Hg2SnSe4 (I-4, no. 82) by r²SCAN+rVV10 => formation enthalpy -0.3 eV atom⁻¹
MgIrZn2 (Cmcm, no. 63) by r2SCAN meta-GGA => formation enthalpy -0.2 eV atom⁻¹
16H polytype of CdI2 (P63mc, no. 186) by r²SCAN+rVV10 => formation enthalpy -0.7 eV atom⁻¹; vs measured: CdI2 (phase not stated): formation enthalpy -48 kcal/mol (298 K)
MgRhSb (F-43m, no. 216) by r2SCAN meta-GGA => formation enthalpy -0.6 eV atom⁻¹
PdPtGe2 (P21/m, no. 11) by r2SCAN meta-GGA => formation enthalpy -0.5 eV atom⁻¹
Ni3Hg2S2 (R-3m, no. 166) by r2SCAN meta-GGA => formation enthalpy -0.3 eV atom⁻¹
RbCuHfSe3 (Cmcm) by HSE06 hybrid DFT => formation enthalpy -1.3 eV atom⁻¹
VS (P63/mmc, no. 194) by r2SCAN meta-GGA => formation enthalpy -1.3 eV atom⁻¹; vs measured: formation enthalpy -188 kJ/mol (B8, 298 K)
K2NaVOF5 (I4mm, no. 107) by r²SCAN+U => formation enthalpy -3.1 eV atom⁻¹
BaPr2PdO5 (P4/mbm) by r2SCAN meta-GGA => formation enthalpy -2.8 eV atom⁻¹
BaCdBi2 (I4/mmm, no. 139) by r2SCAN meta-GGA => formation enthalpy -0.7 eV atom⁻¹
Pd2SbTe (P-6m2, no. 187) by r²SCAN+rVV10 => formation enthalpy -0.4 eV atom⁻¹
Mo5As4 (I4/m, no. 87) by r2SCAN meta-GGA => formation enthalpy -0.3 eV atom⁻¹
ZnInAlSe4 (I-4) by r²SCAN+rVV10 => formation enthalpy -0.9 eV atom⁻¹
YTi2Al4 (I4/mmm, no. 139) by r2SCAN meta-GGA => formation enthalpy -0.5 eV atom⁻¹
Cu2Al2TeSe3 (C2) by r2SCAN meta-GGA => formation enthalpy -0.7 eV atom⁻¹
Er2Ti2O5S2 (I4/mmm) by r2SCAN meta-GGA => formation enthalpy -3.2 eV atom⁻¹
Rh3P2 (P-4m2, no. 115) by DFT-LDA => formation enthalpy -0.8 eV atom⁻¹
Mg2MnFe3 (P63/mmc) by r2SCAN meta-GGA => formation enthalpy 0.2 eV atom⁻¹
Li2TeCl6 (P-31m) by r²SCAN+rVV10 => formation enthalpy -1.4 eV atom⁻¹
Sr7Au3 (P63mc, no. 186) by r2SCAN meta-GGA => formation enthalpy -0.5 eV atom⁻¹
In2Sn3S7 (P21/m) by r²SCANh => formation enthalpy -0.6 eV atom⁻¹
NiP (Pbca, no. 61) by r²SCAN+rVV10 => formation enthalpy -0.5 eV atom⁻¹
Li3VS4 (I-42m, no. 121) by r2SCAN meta-GGA => formation enthalpy -1.2 eV atom⁻¹
Ba2VN3 (Cmce, no. 64) by r²SCAN+rVV10 => formation enthalpy -1.4 eV atom⁻¹
B2 ScCd (Pm-3m, no. 221) by r2SCAN meta-GGA => formation enthalpy -0.3 eV atom⁻¹
RbRhBi3 (P21/m, no. 11) by r²SCAN+rVV10 => formation enthalpy -0.3 eV atom⁻¹
Pd3Ag5 (R-3m, no. 166) by r²SCAN+rVV10 => formation enthalpy -0.1 eV atom⁻¹
Sc4GeTe3 (I4/mmm) by r2SCAN meta-GGA => formation enthalpy -1.2 eV atom⁻¹
NaP (P212121, no. 19) by r2SCAN meta-GGA => formation enthalpy -0.5 eV atom⁻¹
CdSnSbP (Cc, no. 9) by r²SCAN+rVV10 => formation enthalpy -0.1 eV atom⁻¹
CuInTeS (I212121, no. 24) by r2SCAN meta-GGA => formation enthalpy -0.5 eV atom⁻¹